Compound & Symmetry & System & Method & Remark & ω$_{max}$(Γ) [cm-1] \\
\hline
TaZr2Ru4Ge2Si2 & Immm & - & PET-OMAD-S (machine-learned potential) & without LO-TO splitting & 443 \\
trigonal AlCuO$_{8}$W$_{2}$ & P-3m1, No. 164 & - & DFT (PBEsol) & without LO-TO splitting & 991 \\
trigonal As$_{2}$MgO$_{6}$ & P-31m, No. 162 & - & DFT (PBEsol) & without LO-TO splitting & 726 \\
tetragonal CoFe$_{12}$Pt$_{3}$ & P4/mmm, No. 123 & - & PET-OMat-S (machine-learned potential) & without LO-TO splitting & 280 \\
hexagonal CdSbTi$_{4}$ & P-6m2, No. 187 & - & SevenNet-l3i5 (machine-learned potential) & without LO-TO splitting & 270 \\
tetragonal Cu$_{3}$PSe$_{4}$ & I-42m, No. 121 & - & DFT (r2SCAN) & without LO-TO splitting & 355 \\
cubic Co$_{4}$NbRu & F-43m, No. 216 & - & MACE-MPA-0 (machine-learned potential) & without LO-TO splitting & 276 \\
trigonal GeSSe$_{5}$Sn$_{2}$ & P3m1, No. 156 & - & DFT (LDA) & without LO-TO splitting & 311 \\
orthorhombic Al$_{7}$CoTi$_{2}$W$_{2}$ & Imm2, No. 44 & - & SevenNet-l3i5 (machine-learned potential) & without LO-TO splitting & 380 \\
MgSn3C4N8 & R-3m & - & PET-MAD-S 1.6 (machine-learned potential) & without LO-TO splitting & 1922 \\
rhombohedral HgPb$_{3}$S$_{2}$Se$_{2}$ & R3m, No. 160 & - & PET-MAD-S 1.6 (machine-learned potential) & without LO-TO splitting & 226 \\
monoclinic GeSe$_{2}$Te$_{3}$Y$_{6}$ & C2/m, No. 12 & - & DFT (PBEsol) & without LO-TO splitting & 221 \\
orthorhombic Co$_{3}$GeY$_{3}$ & Cmcm, No. 63 & - & MACE-MPA-0 (machine-learned potential) & without LO-TO splitting & 212 \\
NaAc2FeO6 & Fm-3m & - & DFT (PBEsol) & not the ground state; without LO-TO splitting & 738 \\
rhombohedral AuInSe$_{2}$ & R-3m, No. 166 & - & DFT (PBEsol) & without LO-TO splitting & 255 \\
CuGe4Se5 & Immm & - & SevenNet-l3i5 (machine-learned potential) & without LO-TO splitting & 176 \\
Al4Fe2IrRh & P4/mmm & - & PET-OMat-S (machine-learned potential) & without LO-TO splitting & 373 \\
triclinic C$_{13}$H$_{12}$N$_{2}$O$_{2}$ & P-1, No. 2 & P = 1 GPa & r2SCAN+D3(BJ) & without LO-TO splitting & 3227 \\
rhombohedral LuMg$_{2}$O$_{6}$Ta & R3, No. 146 & - & DFT (PBEsol) & without LO-TO splitting & 759 \\
tetragonal GeIr$_{2}$SiSr & I4mm, No. 107 & - & DFT (PBEsol) & without LO-TO splitting & 370 \\
ScGaO3 & P63/mmc & - & DFT (PBEsol) & without LO-TO splitting & 720 \\
hexagonal C$_{9}$SeTe$_{2}$Zn$_{9}$ & P-62m, No. 189 & - & SevenNet-l3i5 (machine-learned potential) & without LO-TO splitting & 1648 \\
monoclinic S$_{2}$SeSn$_{6}$Te$_{3}$ & C2/m, No. 12 & - & PET-MAD-S 1.6 (machine-learned potential) & without LO-TO splitting & 139 \\
triclinic C$_{46}$H$_{26}$Br$_{6}$N$_{8}$O$_{12}$ & P-1, No. 2 & P = 1.5 GPa & SevenNet-l3i5+D3(BJ) (machine-learned potential) & without LO-TO splitting & 3384 \\